Simulation summary

| formula | symmetry | case | theory | remark | result |
|---|---|---|---|---|---|
| Ti2ZrCo3 | P4/mmm | - | HSE12 | - | electronic density of states near the Fermi level (within about 0.4 eV) 0.404 states/eV per atom |
| CaAu2Al | No. 166 | Zr incorporated on the Ca sublattice, on 1 of 8 sublattice sites | DFT (LDA) | - | electronic density of states near the Fermi level (within about 0.4 eV) 0.460 states/eV per atom |
| Ba2Cu4GeSb3 | P-4m2 | neutral Sb-on-Cu antisite (site 1 of 3), 30-atom cell | hybrid DFT (HSE06) | - | electronic density of states near the Fermi level (within about 0.4 eV) 0.283 states/eV per atom |
| Mn2FeAs | No. 216 | neutral Mn vacancy (next to 4 As and 4 Mn), supercell of 32 atoms | mBEEF | doubtful: the cells may be in different spin or electronic states, so their differences needn't come from the stated change | electronic density of states near the Fermi level (within about 0.4 eV) 0.799 states/eV per atom; spin polarization near EF -11.09 %; total spin moment per cell 45.26 Bohr magnetons; maximum site-projected spin moment 2.806 Bohr magnetons |